Si3Ge (P-4m2) doped with manganese to 7.5×10²⁰ cm⁻³ (6.25% of the germanium sites), neutral dopants arranged periodically in an ordered alloy, fixed undoped r2SCAN cell, without spin-orbit interaction by HSE06 on r2SCAN geometries (remark: not checked against measurements) -> calculated undoped band-gap energy Eg0 0.907 eV
V2AlC (P63/mmc), N trapped at a vacancy of C, N next to 6 V by r²SCAN (remark: not checked against measurements) -> ZPE-uncorrected E_bind(N_i–vacancy) with attraction taken as positive 3.12 eV, vacancy trapping energy of interstitial nitrogen with zero-point correction (positive when trapping is favorable) 3.12 eV
clean NiSi(010) (Pnma setting, b the shortest axis), O atom (bonded to C and Ti) of intact adsorbed Ti(OMe)4, surface coverage 0.89 nm⁻² by r2SCAN ΔSCF on r2SCAN+rVV10 geometries (remark: its lab check passed, but had no case like this; the thin slab distorts; the surface is metastable, as it has a lower form; partly dissociated, with a bond stretched by over 18%) -> EB(O 1s) (EF = 0, calibrated to one experimental line) 531.88 eV
Mn substituting for Ni at the coincidence interface of NiAl(110) with two sheets of graphene, one solute atom per 1.04 nm², matched at 9:20 surface cells, rotated by 30°, graphene strained by 0.8% and -1.2% by r2SCAN+rVV10 (remark: not checked against measurements; an idealized interface, with no sites tried inside the graphene) -> segregation energy at the most stable site, relative to a substitutional site in bulk NiAl (negative = favorable segregation) -0.65 eV
adsorbate-free (100) surface of Si0.5Ge0.5 with p(2×2)-ordered tilted dimers, Cl atom (bonded to Al, and to Si of the surface) of intact adsorbed AlMe2Cl, surface coverage 0.82 nm⁻² by r2SCAN ΔSCF on r2SCAN+rVV10 geometries (remark: not checked against measurements; one random arrangement of the alloy; at best metastable, as a reacted form is lower) -> Cl 2p3/2 core-level shift vs. gas-phase dimethylaluminum chloride (Cl bonded to Al) -0.87 eV, initial-state part of the Cl 2p3/2 shift (relative to Cl bonded to Al in gaseous AlMe2Cl) 1.58 eV, final-state (screening) part of the Cl 2p3/2 shift (relative to Cl bonded to Al in gaseous AlMe2Cl) -2.45 eV
baddeleyite (zirconia), Pt(Zr), charge -3, spin 1/2, about C1 symmetry, nucleus: Zr with 7 O at 2.08 to 2.31 Å and 1 Pt at 2.79 Å, 2.79 Å from the atom with the most spin by HSE (remark: hardly checked against measurements for such a metal; this charge is never the stable one; the isotropic part is numerically unsure by about 3 MHz; the isotropic part lacks core polarization) -> ⁹¹Zr Fermi contact term A_iso 1.93 MHz
α-cristobalite SiO2(101) with 4.9 single silanols per nm², C atom (in a molecule with no bond to the surface; bonded to 3 H and C; one of 2 alike) of intact adsorbed Et2S, coverage 0.61 per nm² by HSE06 ΔSCF on r2SCAN+rVV10 geometries (remark: not checked against measurements) -> core-level C 1s binding-energy shift (relative to C bonded to 3 H and C in gaseous Et2S) -0.45 eV
clean GaN(10-10), band of the Mo-O stretch of O bonded to Mo (one mode per cell) at the reacting site after the step MoO2Cl2 → MoO2Cl* + Cl*, computational cell 1.0 nm² in area by rev-vdW-DF2 (remark: not checked against measurements; the product may have lower forms) -> IIR per cell (E ⊥ surface) 39 km/mol